Simulation summary

gaseous Hf(NMe2)3(OSiH3)⁺, doublet, cation of: tris(dimethylamido)(siloxo)hafnium; ωB97X-D3(BJ); Hirshfeld charge of the hafnium atom: 0.82 e; q$_{min}$ (Hirshfeld, one NMe2 ligand): -0.03 e; most positive Hirshfeld (stockholder) charge on a coordinated N(CH₃)₂ group: 0.41 e; Hirshfeld charge on the siloxo ligand: -0.21 e; Hirshfeld spin population on the Hf atom: -0.01; minimum Hirshfeld spin population on a single dimethylamido ligand: 0.03
hydroxyl-covered anatase TiO$_{2}$(001) with a terminal OH density of 4.7 × 10¹⁴ cm⁻², O atom (in C8H19O3Ti; bonded to C and Ti; one of 2 alike) of the adsorbed product of the step O-Ti(OtBu)3* + H2O → O-Ti(OH)(OtBu)2* + tBuOH (earlier: Ti(OtBu)4 binds at O-H and loses OtBu as tBuOH), coverage 0.78 per nm²; r²SCAN on r²SCAN+rVV10 geometries (remark: the real surface's full reconstruction is left out; the product may have lower forms); ground-state Bader charge of O: -1.12 e; QTAIM charge of O in the presence of the core hole, including the hole's charge: -0.69 e; number of electrons gained by the adsorbate on core-hole formation from Bader analysis, which overestimates the charge transfer: 0.25; full span of initial-state O 1s XPS shifts within the set of like atoms (highest − lowest): 0.06 eV
monoclinic hafnium(IV) oxide, defect pair of a substitutional Si impurity at the Hf site and a substitutional Sr impurity at the Hf site, charge -1, spin 1/2, about C1 symmetry, nucleus: Sr with 7 O at 2.27 to 2.61 Å, part of the defect, 4.41 Å from the atom with the most spin; r²SCAN on HSE06 geometries (remark: this charge is never the stable one; the isotropic part lacks core polarization); strontium-87 Fermi-contact hyperfine coupling: -7.11 MHz; ⁸⁷Sr anisotropic hyperfine coupling b (A∥ = a + 2b): -1.41 MHz
tetragonal niobium trialuminide (NbAl$_{3}$) in I4/mmm, tetragonal, D022 structure, under a constant hydrostatic pressure of 8 GPa, in tension along [100], other stresses relaxed, stress and strain counted from the hydrostatic state; r²SCAN; true axial stress σ$_{t}$ under 1% tensile strain: 2.50 GPa; true axial stress σ$_{t}$ under 2.5% tensile strain: 6.21 GPa; true axial stress σ$_{t}$ under 5% tensile strain: 12.1 GPa; true axial stress σ$_{t}$ under 7.5% tensile strain: 17.6 GPa; true axial stress σ$_{t}$ under 10% tensile strain: 22.4 GPa; true axial stress σ$_{t}$ under 12.5% tensile strain: 26.3 GPa